Computed values

1. Ba2GeO4 (barium orthogermanate) (space group Ama2): MACE-MPA-0 (machine-learned potential) (remark: without LO-TO splitting) highest-frequency Γ mode without LO–TO splitting 691 cm^-1
2. Cr2B (space group I4/mcm): WC density of states within about 0.2 eV of the Fermi energy 0.881 states/eV per atom